Simulation summary

2H-WSe2 [#194], +1.6% uniaxial strain along [1-100] by PBE+D3(BJ) -> lowest optical phonon at the zone centre (negative if imaginary) 26.04 cm⁻¹
GeSi13 [#146] by DFT-PBEsol -> lowest optical phonon at the zone centre (negative if imaginary) 131.2 cm⁻¹, mean electronic relative permittivity 13.54, long-wavelength refractive index (mean over directions) 3.680
GaBP2 [#156] by PET-OMAD-S (machine-learned potential) -> lowest optical phonon at the zone centre (negative if imaginary) 59.28 cm⁻¹
WMoS2Se2 [P-6m2] by PET-OMAD-S+D3(BJ) (machine-learned potential) -> lowest optical phonon at the zone centre (negative if imaginary) 36.49 cm⁻¹
Al4GaP4As [#160], at 6 GPa by DFT-r2SCAN -> lowest optical phonon at the zone centre (negative if imaginary) 58.32 cm⁻¹, mean electronic relative permittivity 7.797, long-wavelength refractive index (mean over directions) 2.792, birefringence (extraordinary less ordinary index) -0.005
MnLa2SiO6 [#123] by MACE-MPA-0 (machine-learned potential) -> lowest optical phonon at the zone centre (negative if imaginary) -284.5 cm⁻¹
BiTiO3 [#221] by DFT-PBEsol -> lowest optical phonon at the zone centre (negative if imaginary) -82.52 cm⁻¹
Al2NP [R3m], +0.5% uniaxial strain along [1-100] by DFT-PBEsol -> lowest optical phonon at the zone centre (negative if imaginary) 147.6 cm⁻¹
C3Hf3N8 [#44] by PET-OMAD-S (machine-learned potential) -> lowest optical phonon at the zone centre (negative if imaginary) -150.5 cm⁻¹
Al6P2As3Sb [Cm] by GFN1-xTB (tight binding) -> lowest optical phonon at the zone centre (negative if imaginary) 46.60 cm⁻¹
AlInSb2 [#115], at 2 GPa by CHGNet 0.3.0 (machine-learned potential) (remark: doubtful: it relaxed to a cell whose proportions differ from the given one's by over 8%) -> lowest optical phonon at the zone centre (negative if imaginary) 14.66 cm⁻¹
Ag2BaSe2 [#139], -1% biaxial strain in the (001) plane by DFT-PBE -> lowest optical phonon at the zone centre (negative if imaginary) 44.17 cm⁻¹
Li2BiCl5 [I4/m] by AM05 -> lowest optical phonon at the zone centre (negative if imaginary) -131.3 cm⁻¹
InTe, sheet, +2% biaxial strain in its plane by PW91 -> lowest optical phonon at the zone centre (negative if imaginary) 34.26 cm⁻¹
SC16 GaAs, at 1 GPa by GFN1-xTB (tight binding) -> lowest optical phonon at the zone centre (negative if imaginary) 53.63 cm⁻¹
K4SbTaO6 [#143], -1.5% uniaxial strain along [0001] by SevenNet-l3i5+D3(BJ) (machine-learned potential) -> lowest optical phonon at the zone centre (negative if imaginary) 69.15 cm⁻¹
TaTiW2 [Pmmm] by PET-MAD-S 1.6 (machine-learned potential) -> lowest optical phonon at the zone centre (negative if imaginary) 113.5 cm⁻¹
YGaO3 [#156] by MACE-MPA-0+D3(BJ) (machine-learned potential) -> lowest optical phonon at the zone centre (negative if imaginary) 103.2 cm⁻¹
cubic CsSnBr3 [Pm-3m], +2% uniaxial strain along [110], other dimensions held by DFT-PBE -> lowest optical phonon at the zone centre (negative if imaginary) -55.80 cm⁻¹
C40 CrSi2, +2.4% uniaxial strain along [0001] by DFT-r2SCAN -> lowest optical phonon at the zone centre (negative if imaginary) 208.1 cm⁻¹
Co3Pt3Nb2 [#115] by MACE-MPA-0 (machine-learned potential) -> lowest optical phonon at the zone centre (negative if imaginary) 95.80 cm⁻¹
ZrS3 [P21/m], +2% biaxial strain in the (001) plane by rVV10 -> lowest optical phonon at the zone centre (negative if imaginary) 75.35 cm⁻¹
MgZnO2 [Pmc21], +1% uniaxial strain along [100] by rigid-ion Morse (force field) -> lowest optical phonon at the zone centre (negative if imaginary) 99.12 cm⁻¹
SiC [#166] by DFT-r2SCAN -> lowest optical phonon at the zone centre (negative if imaginary) 207.9 cm⁻¹
CaCl2 [#225], +3.38% shear strain between [110] and [001] by DFT-PBEsol -> lowest optical phonon at the zone centre (negative if imaginary) 147.1 cm⁻¹, mean electronic relative permittivity 3.224
Ge3HfF10 [#47] by SevenNet-0 (machine-learned potential) -> lowest optical phonon at the zone centre (negative if imaginary) -278.3 cm⁻¹
Ta4GeC3 [#215] by DFT-r2SCAN -> lowest optical phonon at the zone centre (negative if imaginary) 97.71 cm⁻¹
GeC5 [#156], +2.4% biaxial strain in the (0001) plane by DFT-PBEsol -> lowest optical phonon at the zone centre (negative if imaginary) 221.8 cm⁻¹, mean electronic relative permittivity 7.412, long-wavelength refractive index (mean over directions) 2.723, birefringence (extraordinary less ordinary index) -0.045
Al2GaInN4 [#111], +6.75% shear strain between [110] and [001] by r2SCAN+D3(BJ) -> lowest optical phonon at the zone centre (negative if imaginary) 159.6 cm⁻¹, mean electronic relative permittivity 5.229, long-wavelength refractive index (mean over directions) 2.287
WZ AlAs by RPBE+D3 -> lowest optical phonon at the zone centre (negative if imaginary) 68.65 cm⁻¹
Zr3Sn3N8 [R-3m] by PET-OMat-S (machine-learned potential) -> lowest optical phonon at the zone centre (negative if imaginary) 84.01 cm⁻¹
NbHfO4 [#4] by MACE-MPA-0 (machine-learned potential) -> lowest optical phonon at the zone centre (negative if imaginary) 103.1 cm⁻¹